Computed values

## SnMnSb₂O₈ [Cmmm]
GGA-PBEsol results
remark: not the ground state
DOS near E_F (about ±0.4 eV): 0.183 states/eV per atom
spin polarisation in the vicinity of the Fermi level: 64.76 %
isotropic shear modulus μ (Hill approximation): 69.07 GPa
modulus of elasticity (Hill average): 182.6 GPa
maximum site-projected spin moment: 3.898 Bohr magnetons
ν_VRH: 0.322

## PtLa₆Se₃S₂ [P-1]
HSE results
DOS near E_F (about ±0.4 eV): 0.454 states/eV per atom

## InAg₂ [P-6m2], Sn-on-In substitution (Sn_In) (site 1 of 3), 1 of 16 replaced
OFR2 results
remark: doubtful
DOS near E_F (about ±0.4 eV): 0.265 states/eV per atom

## Cr₂Ti₃Si₃ [P6₃/mcm], Hf-on-Ti substitution (Hf_Ti), 1 of 12 replaced
vdW-DF-C09 results
DOS near E_F (about ±0.4 eV): 0.760 states/eV per atom

## Ni₆RhFe [P-6m2]
HSE results
DOS near E_F (about ±0.4 eV): 0.330 states/eV per atom
spin polarisation in the vicinity of the Fermi level: -40.32 %
maximum site-projected spin moment: 3.457 Bohr magnetons

## Ni3In [Pm-3m], Mn substituting for Ni, 4.17% Mn
r²SCAN results
DOS near E_F (about ±0.4 eV): 0.722 states/eV per atom
spin polarisation in the vicinity of the Fermi level: -43.20 %
M_tot per cell: 10 Bohr magnetons
maximum site-projected spin moment: 3.784 Bohr magnetons

## Bi₂AgPd₉ [P4/mmm], neutral Pd antisite on the Bi site (Pd_Bi), 24-atom simulation cell
r2SCAN-L results
DOS near E_F (about ±0.4 eV): 0.865 states/eV per atom

## Ni₇Sc [P-6m2], neutral Ni vacancy (V_Ni) (site 1 of 3), 24-atom simulation cell
r²SCAN results
DOS near E_F (about ±0.4 eV): 1.008 states/eV per atom
spin polarisation in the vicinity of the Fermi level: -64.32 %
M_tot per cell: 9.4 Bohr magnetons
maximum site-projected spin moment: 0.703 Bohr magnetons